{"formula": "GaZr2", "sg": "I4/mcm", "xc": "r²SCAN", "shear modulus [GPa]": 60, "elastic modulus [GPa]": 152}
{"formula": "InSe3", "sg": "P1", "xc": "r2SCAN+rVV10", "shear modulus [GPa]": 9, "elastic modulus [GPa]": 24}
{"formula": "K3O8V3", "sg": "P-3m1", "xc": "r2SCAN+U", "shear modulus [GPa]": 36, "elastic modulus [GPa]": 90}
{"formula": "Ni2TiO4", "sg": "Cmmm", "xc": "r²SCAN", "shear modulus [GPa]": 76, "elastic modulus [GPa]": 194}
{"formula": "FeNaO2", "sg": "I-42d", "xc": "r2SCAN+U", "shear modulus [GPa]": 26, "elastic modulus [GPa]": 70}
{"formula": "Er7Ni2Te2", "sg": "Imm2", "xc": "r2SCAN+rVV10", "shear modulus [GPa]": 35, "elastic modulus [GPa]": 90}
{"formula": "Ga2MgN4Si", "sg": "Pmn2_1", "xc": "r²SCAN", "shear modulus [GPa]": 113, "elastic modulus [GPa]": 283}
{"formula": "O9Sc4Sr3", "sg": "R3", "xc": "r2SCAN+rVV10", "shear modulus [GPa]": 64, "elastic modulus [GPa]": 166}
{"formula": "GeScTe4", "sg": "Cmc2_1", "xc": "r2SCAN+rVV10", "shear modulus [GPa]": 15, "elastic modulus [GPa]": 38}
{"formula": "K2O3Pb", "sg": "P6_3/mcm", "xc": "r²SCAN", "shear modulus [GPa]": 34, "elastic modulus [GPa]": 87}
{"formula": "Y2Mo3Ge4", "sg": "P21/c", "xc": "r²SCAN", "shear modulus [GPa]": 90, "elastic modulus [GPa]": 226}
{"formula": "Hf5Sn3", "sg": "P63/mcm", "xc": "r²SCAN", "shear modulus [GPa]": 54, "elastic modulus [GPa]": 141}
{"formula": "AsGeW", "sg": "C2/m", "xc": "r²SCAN", "shear modulus [GPa]": 114}
{"formula": "Pt7Au2", "sg": "P-31m", "xc": "r2SCAN+rVV10", "shear modulus [GPa]": 56, "elastic modulus [GPa]": 156}
{"formula": "AgCl6Cs2Sb double perovskite", "sg": "Fm-3m", "xc": "r2SCAN+rVV10", "shear modulus [GPa]": 12, "elastic modulus [GPa]": 33}
{"formula": "K2Pd4P3", "sg": "I-4m2", "xc": "r²SCAN", "shear modulus [GPa]": 25, "elastic modulus [GPa]": 68}
{"formula": "N5TiZr4", "sg": "R-3m", "xc": "r²SCAN", "shear modulus [GPa]": 160, "elastic modulus [GPa]": 399}
{"formula": "AlC4Nb8", "sg": "C2/m", "xc": "r²SCAN", "shear modulus [GPa]": 86, "elastic modulus [GPa]": 227}
{"formula": "GeTe5Tl2", "sg": "P4/mbm", "xc": "r2SCAN+rVV10", "shear modulus [GPa]": 13, "elastic modulus [GPa]": 32}
{"formula": "Li2SrBi2", "sg": "P4/nmm", "xc": "r²SCAN", "shear modulus [GPa]": 17, "elastic modulus [GPa]": 44}
{"formula": "DyS3Sc", "sg": "Pnma", "xc": "r²SCAN", "shear modulus [GPa]": 39, "elastic modulus [GPa]": 101}
{"formula": "CsS2Sb", "sg": "P2_1/c", "xc": "r2SCAN+rVV10", "shear modulus [GPa]": 10, "elastic modulus [GPa]": 25}
{"formula": "CuFeO3SSr2", "sg": "P4/nmm", "xc": "r²SCAN", "shear modulus [GPa]": 55, "elastic modulus [GPa]": 141}
{"formula": "Hf6Zr3N", "sg": "Cmc21", "xc": "r²SCAN", "shear modulus [GPa]": 67, "elastic modulus [GPa]": 169}